formula, case, method, remark, nuclear quadrupole coupling constant C_Q of ¹⁷O [MHz]
a-InGaZnO4, "O atom (bonded to 2 In, 1 Ga and 1 Zn at 1.91 to 2.44 Å), quenched sample no. 7, free of defects", LAK on r²SCAN geometries, such values missed their lab check; a learned potential made the glass, -3.38
amorphous In-Ga-O with In:Ga = 1:1, "O atom (bonded to 3 In and 1 Ga; 3.60 Å from the defect) at an O vacancy (charge 0; the missing O was bonded to 3 In; nearest metals In at 1.7 Å, In at 1.9 Å, In at 2.6 Å, Ga at 3.4 Å and Ga at 3.5 Å)", HSE06 on r²SCAN geometries, such values missed their lab check; a learned potential made the glass, 2.08
amorphous In-Ga-Zn oxide (In:Ga:Zn = 4:2:3), "O atom (bonded to 2 In, 1 Ga and 1 Zn; 3.98 Å from the defect) at interstitial H (charge -1; as H on metal; nearest metals In at 1.9 Å, In at 2.1 Å, In at 3.0 Å, Zn at 3.3 Å and Ga at 3.6 Å)", HSE06 on r²SCAN geometries, such values missed their lab check; a learned potential made the glass; usually not the lowest form at this charge, -2.70